Simulation summary

C4CaMg (Cmmm) was studied in HSE12, where its calculated energy gap equals 3.7 eV.

Within PET-MAD-S 1.6 (machine-learned potential), Ru6TiW (P-6m2) is found to have a lowest ω_opt(Γ) (< 0 if imaginary) of 87.10 cm^-1.

Within HSE06, palladium monosilicide (Cmcm) (remark: doubtful: it includes the strain energy of another functional's geometry) is found to have an E_form of -0.5 eV per atom. In the lab, PdSi (Pnma) shows a formation enthalpy of -54 kJ/mol.

Within SevenNet-l3i5 (machine-learned potential), Si7Sn3 (I-4m2) (under uniaxial strain of +3% in the [110] direction, other dimensions fixed) (remark: without LO-TO splitting) is found to have a top zone-centre optical mode of 415 cm^-1.

Within PET-MAD-S 1.6 (machine-learned potential), GeKMg3P4Rb (P2) is found to have an isotropic shear modulus μ (Hill approximation) of 16.28 GPa, a Hill-averaged Young's modulus of 40.39 GPa, a Γ-point frequency of the computational cell's topmost phonon branch of 378.0 cm^-1, an energy of mixing ΔE_mix (reference states: Rb2Mg3GeP4 and K2Mg3GeP4, both in space group C222) of 0.537 meV per atom, a VRH Poisson's ratio of 0.240 and an aggregate compressional wave velocity V_P of 4.292 km s⁻¹.

Cu2Pt3 (R-3m) (pressure: 16 GPa) was studied in GGA-PBEsol, where its V/N equals 13 Å^3/atom.

Cs2Te5 (C2/m) was studied in MS2, where its hole effective mass (harmonic mean over directions) equals 0.452 mₑ.

Within GGA-PBEsol, CuPt (P4/nmm) is found to have a density of states within about 0.2 eV of the Fermi energy of 0.824 states/eV per atom, a Fermi velocity averaged over the Fermi surface of 4.242 10⁵ m/s, an intraband plasma frequency ω_p (isotropic average) of 6.653 eV, a ħω_p,ab of 7.286 eV, an unscreened plasma frequency along c of 5.158 eV and a direction-averaged ρλ of 7.289 10⁻¹⁶ Ω m².

Within PET-MAD-S 1.6 (machine-learned potential), VZn (P21/m) is found to have a lowest ω_opt(Γ) (< 0 if imaginary) of 114.1 cm^-1.

GaMn2W (Fm-3m) was studied in r²SCAN, where its density of states within about 0.2 eV of the Fermi energy equals 0.400 states/eV per atom, its Fermi velocity averaged over the Fermi surface equals 3.826 10⁵ m/s, its degree of spin polarisation around E_F equals -11.97 % and its largest single-site spin moment (m_max) equals 3.312 μB.

Within r2SCAN+D3(BJ), Se5Sn3Te (P3m1) is found to have a V/N of 27 Å^3/atom.

Hg6S2SeTe3 (P3m1) was studied in PET-OMat-S (machine-learned potential), where its elastic stiffness coefficient c44 equals 11.29 GPa, its VRH Poisson's ratio equals 0.344, its aggregate compressional wave velocity V_P equals 2.747 km s⁻¹, its transverse elastic wave velocity in the polycrystal equals 1.339 km s⁻¹ and its Debye characteristic temperature from elastic data equals 140.3 K.

BaCuIrNi (R3m) was studied in mBEEF, where its density of states within about 0.2 eV of the Fermi energy equals 0.599 states/eV per atom and its Fermi velocity averaged over the Fermi surface equals 2.732 10⁵ m/s.

Within rVV10, palladium selenite (P21/m) (-2.4% (001) biaxial strain, out-of-plane dimension fixed) (remark: doubtful: it relaxed to a cell whose proportions differ from the given one's by over 8%; without LO-TO splitting) is found to have a top zone-centre optical mode of 703 cm^-1.

Within PET-OMAD-S (machine-learned potential), tin arsenide (P63/mmc) is found to have a V/N of 24 Å^3/atom.

Within r2SCAN+D3(BJ), Ba4Cl3FAt4 (I-42m) is found to have a CBM effective mass of 0.49 mₑ.

Ni2Si2Zr (I4/mmm) was studied in HISS (remark: without LO-TO splitting), where its top zone-centre optical mode equals 491 cm^-1.

C5Nb2Si2Zr (R3m) was studied in PET-OMat-S (machine-learned potential), where its V/N equals 13 Å^3/atom.

Within HSE06, AsGa6N2P3 (P3m1) ((0001)-plane biaxial strain: +1%) is found to have a density of states within about 0.4 eV of the Fermi energy of 0.033 states/eV per atom, an energy relative to the unstrained structure of 2.258 meV per atom and an average in-plane stress (tensile positive) of 2.041 GPa.

HfSe (P-6m2) was studied in LAK, where its density of states within about 0.2 eV of the Fermi energy equals 0.066 states/eV per atom.

Within HSE06, CGeSi2 (I-42d) is found to have a calculated energy gap of 1.2 eV.

Within HSE06, Cs2Ga2SeTe3 (C2) is found to have a calculated smallest valence-to-conduction band gap at the same k-point of 2.172 eV.

Au2ZnGeTe4 (I-4) (on the lattice of Ag2ZnGeTe4) was studied in GGA-PBEsol, where its lowest ω_opt(Γ) (< 0 if imaginary) equals 24.03 cm^-1.

BaGa (R-3m) (uniaxially strained by -1.5% along [11-20]) was studied in HSE06, where its V/N equals 39 Å^3/atom.

Within HSEsol, GaSe4Ta (P2/c) is found to have a calculated energy gap of 0.5 eV.

Na4Ni3Pd3 (Cm) was studied in HISS (remark: doubtful: the cell isn't fully relaxed), where its V/N equals 20 Å^3/atom.

Within GGA-PBEsol, Rh3Ta4 (P6/mmm) is found to have a K_0 of 257 GPa.

CoNi5 (P-6m2) was studied in r²SCAN, where its lowest ω_opt(Γ) (< 0 if imaginary) equals 69.17 cm^-1.

KNaAl2Si2 (P4mm) was studied in PET-OMat-S (machine-learned potential), where its lowest ω_opt(Γ) (< 0 if imaginary) equals 86.41 cm^-1.

Within r²SCAN, wolframite-type gallium tantalate ((001)-plane biaxial strain: -1.2%) is found to have a lowest ω_opt(Γ) (< 0 if imaginary) of 117.5 cm^-1.

CGe5 (Imm2) was studied in SevenNet-l3i5 (machine-learned potential) (remark: doubtful: it relaxed to a cell whose proportions differ from the given one's by over 8%), where its Γ-point frequency of the computational cell's topmost phonon branch equals 506.0 cm^-1.

Within GGA-PBEsol, aluminum antimonide (P42/mnm) (remark: doubtful) is found to have an average electronic part of the relative permittivity of 11.15 and a static refractive index n(0) averaged over directions of 3.340. Experimentally, AlSb (F-43m) has a refractive index of 3.18. Experimentally, AlSb (zincblende, F-43m) has an electronic permittivity of 10.24 (from refractive index).